Computed values

Q: What does Meep, on r2SCAN with the gap of HSE06 give for orthorhombic CaHfO3 (space group #62)?
A: The flat-lens zone efficiency η under 365 nm illumination is 56.1 %.